DFT results

DFT-HSE06 gives a Ta-on-Zr substitution in orthorhombic TiZr2HfSi8 (Amm2, no. 38) (1 in every 8 substituted) a density of states within about 0.4 eV of the Fermi energy of 0.240 states/eV per atom.
DFT-r2SCAN gives tetragonal Ga4Zn3Sr2Si (P-4m2, no. 115) a density of states within about 0.4 eV of the Fermi energy of 0.304 states/eV per atom.
r²SCAN+SOC gives hexagonal Zn6Au3Ca2 (P-62m, no. 189) (remark: doubtful) a density of states within about 0.4 eV of the Fermi energy of 0.364 states/eV per atom.
BEEF-vdW gives rhombohedral Sn2Si5C6Ge (R3m, no. 160) a density of states within about 0.4 eV of the Fermi energy of 0.091 states/eV per atom.
AM05 predicts that tetragonal Pd6YSb (P4/mmm, no. 123) has a density of states within about 0.4 eV of the Fermi energy of 0.451 states/eV per atom.
rVV10 predicts that an Ag-on-Mg substitution (4-fold site) in β′-Mg9Si5 (1 in every 18 substituted) has a density of states within about 0.4 eV of the Fermi energy of 0.221 states/eV per atom.
OFR2 gives Sc4BiTe2S (Pmmm) a density of states within about 0.4 eV of the Fermi energy of 0.624 states/eV per atom.
BLYP predicts that a Zn-on-Ag substitution in monoclinic Ag2Pd7Ba3 (C2/m, no. 12) (1 in every 6 substituted) has a density of states within about 0.4 eV of the Fermi energy of 0.285 states/eV per atom.
vdW-DF2 predicts that orthorhombic Cu2Co4NbTi3 (Amm2, no. 38) has a density of states within about 0.4 eV of the Fermi energy of 0.839 states/eV per atom.
BEEF-vdW predicts that a neutral N interstitial in Sr3CaAl8 (P3m1) (36-atom cell) has a density of states within about 0.4 eV of the Fermi energy of 0.471 states/eV per atom.
DFT-PBEsol gives rhombohedral GaZn3Nb2 (R-3m, no. 166) a density of states within about 0.4 eV of the Fermi energy of 0.450 states/eV per atom.
DFT-PBEsol gives a Mg-on-Sc substitution in tetragonal ScSrSb (P4/nmm, no. 129) (1 in every 8 substituted) a density of states within about 0.4 eV of the Fermi energy of 1.175 states/eV per atom.
HISS gives neutral antisite Ti on the Sr sublattice (site 2 of 2) in trigonal TiTa2Sr3O9 (P-3m1, no. 164) (45-atom supercell) a density of states within about 0.4 eV of the Fermi energy of 0.177 states/eV per atom.
DFT-HSE06 predicts that the neutral C interstitial in D019 PtCo3 (P6_3/mmc, no. 194) (24-atom supercell) (remark: doubtful: the cells may be in different spin or electronic states, so their differences needn't come from the stated change) has a density of states within about 0.4 eV of the Fermi energy of 0.320 states/eV per atom, a spin polarization ratio near the Fermi energy of -27.16 %, a total magnetic moment per cell of 37.61 μB and a maximum local spin moment of 2.208 μB.
HSE12 predicts that neutral antisite Ge on the Si sublattice in tetragonal Ru2LaGeSi (I4mm, no. 107) (25-atom supercell) has a density of states within about 0.4 eV of the Fermi energy of 0.316 states/eV per atom.
v2-sregTM predicts that a neutral Zr vacancy in C15 ZrCo2 (Fd-3m) (24-atom cell) has a density of states within about 0.4 eV of the Fermi energy of 1.353 states/eV per atom.
r²SCAN+D3(BJ)-ATM gives orthorhombic TiWNb2O8 (Cmmm, no. 65) a density of states within about 0.4 eV of the Fermi energy of 0.362 states/eV per atom.
DFT-r2SCAN predicts that a neutral N vacancy (next to 5 Al and 1 Ti) in TiAl3N4 (I4/mmm) (40-atom cell) has a density of states within about 0.4 eV of the Fermi energy of 0.261 states/eV per atom.
DFT-r2SCAN predicts that trigonal Sn6CuAu3Ni2 (P-3m1, no. 164) has a density of states within about 0.4 eV of the Fermi energy of 0.378 states/eV per atom.
N12 predicts that neutral antisite Sc on the Hf sublattice in tetragonal Cu2HfSc3 (P4/mmm, no. 123) (24-atom supercell) has a density of states within about 0.4 eV of the Fermi energy of 1.119 states/eV per atom.
r²SCAN+rVV10 predicts that hexagonal CrNi24Ge11 (P-62m, no. 189) has a density of states within about 0.4 eV of the Fermi energy of 0.600 states/eV per atom, a spin polarization ratio near the Fermi energy of 6.51 % and a maximum local spin moment of 2.962 μB.
optB88-vdW gives a neutral vacant Sr site (12-fold site) in tetragonal ZnSr2Ba (P4mm, no. 99) (32-atom supercell) a density of states within about 0.4 eV of the Fermi energy of 1.072 states/eV per atom.
DFT-HSE06 predicts that Hf substituting for Ti in TiNb2Pt (P42/mmc) (1 in 8) has a density of states within about 0.4 eV of the Fermi energy of 0.547 states/eV per atom.
DFT-HSE06 gives a Li-on-Ag substitution in tetragonal AgMgCa4 (P4/mmm, no. 123) (1 in every 4 substituted) a density of states within about 0.4 eV of the Fermi energy of 0.750 states/eV per atom.